Computed values

r2SCAN+rVV10 run on Pd(111) on TiO2(100) (rutile structure) finished: interfacial spacing d = 1.94 angstrom